With detailed balance with unit sticking on optB88-vdW//rev-vdW-DF2, we obtain for SiH2Br2/W(110) (remark: the same calculation in rev-vdW-DF2 missed its lab check on binding energies; some starts fell apart, so it may be short-lived) a log10 of the rate constant for desorption in s⁻¹ at 200 °C of -11.4, a log10 of the rate constant for desorption in s⁻¹ at 300 °C of -6.5 and a log10 of the rate constant for desorption in s⁻¹ at 400 °C of -3.1.
With detailed balance with unit sticking on optB88-vdW//rev-vdW-DF2, we obtain for HCHO on the Al-terminated (110) surface of Al3Ti (remark: the same calculation in rev-vdW-DF2 missed its lab check on binding energies) a log10 of the rate constant for desorption in s⁻¹ at 200 °C of 0.1, a log10 of the rate constant for desorption in s⁻¹ at 300 °C of 3.1 and a log10 of the rate constant for desorption in s⁻¹ at 400 °C of 5.1.
With detailed balance with unit sticking on r2SCAN+rVV10//rev-vdW-DF2, we obtain for atomic chlorine adsorbed on NiAl(110) exposing both Al and Ni atoms (remark: the same calculation in rev-vdW-DF2 missed its lab check on binding energies) a log10 of the rate constant for desorption in s⁻¹ at 200 °C of -22.3, a log10 of the rate constant for desorption in s⁻¹ at 300 °C of -15.9 and a log10 of the rate constant for desorption in s⁻¹ at 400 °C of -11.5.
Calculations on Al(CH3CH(CH2)CH3)2(iPr-amd) adsorbed on Al-terminated θ-CuAl2(001) (iPr-amd: N,N'-diisopropylacetamidinate) with detailed balance with unit sticking on optB88-vdW//rev-vdW-DF2 (remark: the same calculation in rev-vdW-DF2 missed its lab check on binding energies) yield a log10 of the rate constant for desorption in s⁻¹ at 200 °C of 5.2, a log10 of the rate constant for desorption in s⁻¹ at 300 °C of 7.6 and a log10 of the rate constant for desorption in s⁻¹ at 400 °C of 9.2.
Calculations on C6H6/Mo(110) with detailed balance with unit sticking on r2SCAN+rVV10//rev-vdW-DF2 (remark: the same calculation in rev-vdW-DF2 missed its lab check on binding energies) yield a log10 of the rate constant for desorption in s⁻¹ at 200 °C of -13.3, a log10 of the rate constant for desorption in s⁻¹ at 300 °C of -8.1 and a log10 of the rate constant for desorption in s⁻¹ at 400 °C of -4.5.
Calculations on SiI3OH/MoSi2(10-11) (hexagonal phase, Si termination) with detailed balance with unit sticking on r2SCAN+rVV10//rev-vdW-DF2 (remark: the same calculation in rev-vdW-DF2 missed its lab check on binding energies) yield a log10 of the rate constant for desorption in s⁻¹ at 200 °C of 9.9, a log10 of the rate constant for desorption in s⁻¹ at 300 °C of 11.3 and a log10 of the rate constant for desorption in s⁻¹ at 400 °C of 12.2.
With detailed balance with unit sticking on rev-vdW-DF2, we obtain for CH2CO adsorbed on Co(0001) (remark: this method missed its lab check on binding energies) a log10 of the rate constant for desorption in s⁻¹ at 200 °C of 2.6, a log10 of the rate constant for desorption in s⁻¹ at 300 °C of 5.2 and a log10 of the rate constant for desorption in s⁻¹ at 400 °C of 7.0.
Calculations on Hacac adsorbed on Si-terminated IrSi(011) (axes b < a < c) (Hacac: acetylacetone (enol)) with detailed balance with unit sticking on rev-vdW-DF2 (remark: this method missed its lab check on binding energies) yield a log10 of the rate constant for desorption in s⁻¹ at 200 °C of 1.4, a log10 of the rate constant for desorption in s⁻¹ at 300 °C of 4.5 and a log10 of the rate constant for desorption in s⁻¹ at 400 °C of 6.6.
With detailed balance with unit sticking on RPBE//rev-vdW-DF2, we obtain for SiHBr3 bound to the Si-terminated (210) face of HfSi (unit cell with b < c < a) (remark: the same calculation in rev-vdW-DF2 missed its lab check on binding energies; some starts fell apart, so it may be short-lived) a log10 of the rate constant for desorption in s⁻¹ at 200 °C of 9.0, a log10 of the rate constant for desorption in s⁻¹ at 300 °C of 10.3 and a log10 of the rate constant for desorption in s⁻¹ at 400 °C of 11.2.
Calculations on Si2Cl6 adsorbed on Si-terminated ZrSi2(021) (axes c < a < b) with detailed balance with unit sticking on rev-vdW-DF2 (remark: this method missed its lab check on binding energies) yield a log10 of the rate constant for desorption in s⁻¹ at 200 °C of 12.1, a log10 of the rate constant for desorption in s⁻¹ at 300 °C of 12.9 and a log10 of the rate constant for desorption in s⁻¹ at 400 °C of 13.4.
With detailed balance with unit sticking on optB88-vdW//rev-vdW-DF2, we obtain for CO on the Si-terminated (10-12) surface of NbSi2 (remark: the same calculation in rev-vdW-DF2 missed its lab check on binding energies) a log10 of the rate constant for desorption in s⁻¹ at 200 °C of 1.7, a log10 of the rate constant for desorption in s⁻¹ at 300 °C of 4.1 and a log10 of the rate constant for desorption in s⁻¹ at 400 °C of 5.8.
With detailed balance with unit sticking on rev-vdW-DF2, we obtain for Al(CH3)2Cp adsorbed on Al-terminated RuAl(100) (remark: this method missed its lab check on binding energies) a log10 of the rate constant for desorption in s⁻¹ at 200 °C of 2.5, a log10 of the rate constant for desorption in s⁻¹ at 300 °C of 5.5 and a log10 of the rate constant for desorption in s⁻¹ at 400 °C of 7.5.